PtSbSe (P3m1) by PET-OMat-S (machine-learned potential) (remark: without LO-TO splitting) → highest-frequency Γ mode without LO–TO splitting 168 1/cm